ThBaAt₆ (R3̄), temperature: 200 by DFT (r2SCAN) => r2SCAN-BTE phonon thermal conductivity at 200 K, maximised over all directions 0.23 W/m·K, direction-averaged phonon thermal conductivity of the isotopically pure crystal at 200 K from the Boltzmann transport equation with r2SCAN 0.22 W/m·K, four-phonon contribution to the total scattering rate of heat-carrying phonons at 200 K (BTE, r2SCAN) 25 %, phonon mean free path at 50% cumulative lattice thermal conductivity at 200 K (BTE, r2SCAN) 3.2 nm, κ_L along a at 200 K (BTE, r2SCAN) 0.22 W/m·K, lattice thermal cond. κ_latt ∥ b (T = 200 K, r2SCAN, Boltzmann eq.) 0.22 W/m·K